Computed values

compound & symmetry & functional & average volume per atom [Å^3/atom] \\
\hline
CsCdYF$_{6}$ & P312 & optB88-vdW & 21 \\
W$_{2}$MoC$_{2}$Si & Amm2 & PBEsol & 12 \\